Simulation summary

[PBEsol] Sc4SbTe4 in C2/m, neutral tellurium vacancy (V_Te) (4-fold site), 27-atom supercell, referenced to the pure elements: defect formation energy = 3.30 eV